| Formula | System | Method | Strain-induced change in total energy [meV per atom] | Tangential stress [GPa] |
|---|---|---|---|---|
| low quartz (SiO2) | +4.5% shear strain between [0001] and [11-20] | MACE-MPA-0 (machine-learned potential) | 4.405 | 2.317 |